Simulation summary

r2SCAN gives Ce4B2N5 (space group C2/m, #12) an E_form of -1.6 eV per atom.

r2SCAN gives cubic BaBiO3 (space group Fm-3m) an E_form of -2.0 eV per atom.